compound & symmetry & system & functional & remark & electron effective mass [m_e] \\
\hline
RbHg2GaTe4 & I222, orthorhombic & on the lattice of RbHg2InTe4 & MGGAC & - & 0.27 \\
RbTaP2O8 & C2/m, monoclinic & +1% uniaxial strain along [001] & HSE06 & doubtful & 1.11 \\
TiPt2S6 & R-3 & at 6 GPa & r2SCAN+D3(BJ) & - & 0.91 \\
Ti4N2O5 & I4cm, tetragonal & on the lattice of Zr4N2O5 & HSE06 & - & 4.19 \\
Au4CoSn2S7 & C2, monoclinic & - & HSE06 & not the ground state & 1.41 \\
Ga3Al2P4As & R3m, rhombohedral & +1.5% biaxial strain in the (0001) plane & TPSS & doubtful & 0.18 \\
C4H9NS3 & P2_12_12_1, orthorhombic & - & r2SCAN+D4 & - & 1.72 \\
MgCd3Hf4N8 & C2 & - & PBEsol & - & 0.47 \\
rock-salt aluminum nitride & - & - & SCAN+rVV10 & - & 0.40 \\
cubic perovskite potassium nickel trifluoride & - & +0.75% biaxial strain in the (001) plane & r2SCAN & doubtful & 2.38 \\
Ba2MgSeO6 & Fm-3m, cubic & - & PBEsol & - & 0.28 \\
BaTa2S6 & C2/m, monoclinic & +1% biaxial strain in the (100) plane & HSE06 & - & 0.74 \\
CaAt2 & P-3m1 & +2% biaxial strain in the (0001) plane & HSE06+D3 & - & 0.22 \\
CsRb3Gd4S8 & R-3m, rhombohedral & - & HSE06 & - & 0.52 \\
Mg2CdZnS4 & Cm, monoclinic & - & PBEsol & - & 0.19 \\
Mg3Al2O6 & R3m, rhombohedral & - & r2SCAN+rVV10 & - & 0.36 \\
pyrochlore indium germanate & - & +1.5% biaxial strain in the (111) plane, other dimensions held & PBEsol & - & 0.17 \\
Rb2MoOCl5 & I4mm & - & OFR2 & doubtful & 2.02 \\
C2F6Hg2O6S2 & P-1, triclinic & at 3 GPa & HSE06+D3(BJ) & doubtful & 4.76 \\
chalcopyrite AgGaSe2 & I-42d & +1.5% shear strain between [110] and [001] & LDA & doubtful: the gap is so narrow that the bands may be inverted & 0.04 \\
rhombohedral selenium & R-3, rhombohedral & - & rev-vdW-DF2 & - & 0.26 \\
C8H18As2O4 & C2/m, monoclinic & - & rVV10 & - & 4.20 \\
ruthenium tetracarbonyl & Ibam, orthorhombic & - & r2SCAN+rVV10 & doubtful & 2.05 \\
Cs2MgSnSe4 & I-42m, tetragonal & - & PBEsol & - & 0.29 \\
ordered In0.25Ga0.75S & R3m, rhombohedral & - & HSE06+D3(BJ) & - & 0.21 \\
K2LiAgPbO4 & Cm & - & HLE16 & - & 0.65 \\
Cs2ScI5 & P4/mmm, tetragonal & -0.75% uniaxial strain along [001] & optB86b-vdW & doubtful & 2.94 \\
nickel(II) orthosilicate & Fd-3m, cubic & +3% biaxial strain in the (001) plane & PBEsol & - & 1.06 \\
H8N2ClF & F-43m & at 5 GPa & PBEsol & - & 0.43 \\
LuGaO3 & Imma, orthorhombic & - & WC & - & 0.37 \\
InGa3Al4As8 & C2, monoclinic & at 3 GPa & HSE06 & - & 0.19 \\
CaTlO6I & P312, trigonal & - & r2SCAN & - & 0.42 \\